{"compound": "Ca2O", "space_group": "R-3m", "system": "on the lattice of Ca2N", "method": "PBE+D3(BJ)", "mean NN distance [Å]": 2.502, "average O-site bond length (6 nearest neighbors) [Å]": 2.502}
{"compound": "2H-WSSe", "system": "+2% biaxial strain in the (0001) plane, other dimensions held", "method": "PBE+D3(BJ)", "mean NN distance [Å]": 2.466, "minimum first-shell distance around S [Å]": 2.427, "distance from S to its farthest first-shell neighbor [Å]": 2.427}
{"compound": "CaZnGe2O6", "space_group": "P4/mmm", "system": "on the lattice of CaZnTi2O6", "method": "DFT (PBEsol)", "mean NN distance [Å]": 2.057, "average Ge-site bond length (6 nearest neighbors) [Å]": 1.911}
{"compound": "RuCo2NiSi8", "space_group": "R3m", "system": "+2% biaxial strain in the (10-10) plane, other dimensions held", "method": "DFT (PBE)", "mean NN distance [Å]": 2.344, "minimum first-shell distance around Si [Å]": 2.286, "distance from Si to its farthest first-shell neighbor [Å]": 2.819}
{"compound": "NaCoF4", "space_group": "Cmmm", "system": "-1.5% biaxial strain in the (001) plane, other dimensions held", "method": "DFT (PBEsol)", "mean NN distance [Å]": 1.947, "minimum first-shell distance around F [Å]": 1.820, "distance from F to its farthest first-shell neighbor [Å]": 2.003}
{"compound": "Sn4S5Se3", "space_group": "R3m", "system": "-2.25% uniaxial strain along [1-100], other dimensions held", "method": "r2SCAN meta-GGA", "mean NN distance [Å]": 2.599, "minimum first-shell distance around Sn [Å]": 2.557, "distance from Sn to its farthest first-shell neighbor [Å]": 2.704}
{"compound": "ScLuAlInO6", "space_group": "R3", "system": "on the lattice of ScGaAlInO6", "method": "DFT (PBE)", "mean NN distance [Å]": 1.963, "average Lu-site bond length (6 nearest neighbors) [Å]": 2.152}
{"compound": "ilmenite TiFeO3", "space_group": "R-3", "system": "+4.5% shear strain between [1-100] and [0001]", "method": "DFT (PBEsol)", "mean NN distance [Å]": 1.915, "minimum first-shell distance around Fe [Å]": 2.004, "distance from Fe to its farthest first-shell neighbor [Å]": 2.210}
{"compound": "BiSbTe3", "system": "ultrathin sheet", "method": "DFT (PBE)", "mean NN distance [Å]": 3.081, "thickness excluding van der Waals radii [Å]": 7.492, "lattice parameter along the a axis [Å]": 4.372, "mean radius of the first coordination shell around the tellurium site [Å]": 3.146}
{"compound": "KTaO3", "space_group": "Pm-3m", "system": "+2.4% biaxial strain in the (111) plane, other dimensions held", "method": "DFT (PBEsol)", "mean NN distance [Å]": 2.191, "minimum first-shell distance around K [Å]": 2.845, "distance from K to its farthest first-shell neighbor [Å]": 2.890}
{"compound": "Ge2Sc2S5", "system": "sheet", "method": "DFT (PBE)", "mean NN distance [Å]": 2.609, "thickness excluding van der Waals radii [Å]": 12.18, "lattice parameter along the a axis [Å]": 3.788, "average Sc-site bond length (6 nearest neighbors) [Å]": 2.632}
{"compound": "InScAl2N4", "space_group": "P-42m", "system": "on the lattice of InGaAl2N4", "method": "DFT (PBE)", "mean NN distance [Å]": 1.947, "average Sc-site bond length (4 nearest neighbors) [Å]": 2.058}
{"compound": "LiAgTaNbO6", "space_group": "R3", "system": "on the lattice of NaLiTaNbO6", "method": "DFT (PBEsol)", "mean NN distance [Å]": 1.976, "average Ag-site bond length (6 nearest neighbors) [Å]": 2.500}
{"compound": "Ga6P5As", "space_group": "P3m1", "system": "+6.75% shear strain between [0001] and [1-100]", "method": "r2SCAN meta-GGA", "mean NN distance [Å]": 2.358, "minimum first-shell distance around Ga [Å]": 2.351, "distance from Ga to its farthest first-shell neighbor [Å]": 2.455}
{"compound": "Cu3TeS3Cl", "space_group": "R3m", "system": "-2.4% biaxial strain in the (10-10) plane, other dimensions held", "method": "DFT (PBE)", "mean NN distance [Å]": 2.303, "minimum first-shell distance around Cl [Å]": 2.446, "distance from Cl to its farthest first-shell neighbor [Å]": 2.455}
{"compound": "NbTaC2", "space_group": "P4/mmm", "system": "on the lattice of VTaC2", "method": "DFT (PBE)", "mean NN distance [Å]": 2.167, "average Nb-site bond length (6 nearest neighbors) [Å]": 2.173}
{"compound": "AlBP2", "space_group": "P-6m2", "system": "on the lattice of AlBAs2", "method": "PBE+D3(BJ)", "mean NN distance [Å]": 2.147, "average P-site bond length (3 nearest neighbors) [Å]": 2.175}
{"compound": "Mo3Zr2N5", "space_group": "R-3m", "system": "on the lattice of Hf3Zr2N5", "method": "DFT-LDA", "mean NN distance [Å]": 2.219, "average Mo-site bond length (6 nearest neighbors) [Å]": 2.231}
{"compound": "Bi4Se3Te3", "space_group": "Pm", "system": "+1.5% biaxial strain in the (001) plane, other dimensions held", "method": "PBE+D3(BJ)", "mean NN distance [Å]": 2.887, "minimum first-shell distance around Te [Å]": 2.947, "distance from Te to its farthest first-shell neighbor [Å]": 3.353}
{"compound": "Zr3Ta3Al2C4", "space_group": "P3m1", "system": "on the lattice of Ti3Ta3Al2C4", "method": "r2SCAN meta-GGA", "mean NN distance [Å]": 2.283, "average Zr-site bond length (3 nearest neighbors) [Å]": 2.198}
{"compound": "BaPbTi2O6", "space_group": "Pmm2", "system": "+1.6% biaxial strain in the (010) plane, other dimensions held", "method": "DFT (PBEsol)", "mean NN distance [Å]": 2.042, "minimum first-shell distance around Pb [Å]": 2.498, "distance from Pb to its farthest first-shell neighbor [Å]": 2.855}
{"compound": "Mo2SSe3", "system": "ultrathin sheet, +0.8% biaxial strain in its plane", "method": "r2SCAN meta-GGA", "mean NN distance [Å]": 2.474, "thickness excluding van der Waals radii [Å]": 3.347, "minimum first-shell distance around Se [Å]": 2.531, "distance from Se to its farthest first-shell neighbor [Å]": 2.548}
{"compound": "Ni6MoSi6", "space_group": "P6/mmm", "system": "+2.4% biaxial strain in the (0001) plane, other dimensions held", "method": "DFT (PBE)", "mean NN distance [Å]": 2.394, "minimum first-shell distance around Ni [Å]": 2.368, "distance from Ni to its farthest first-shell neighbor [Å]": 2.581}
{"compound": "Mo3Fe3Ge2", "space_group": "Pmmm", "system": "-4.5% uniaxial strain along [100], other dimensions held", "method": "DFT (PBE)", "mean NN distance [Å]": 2.564, "minimum first-shell distance around Mo [Å]": 2.540, "distance from Mo to its farthest first-shell neighbor [Å]": 2.925}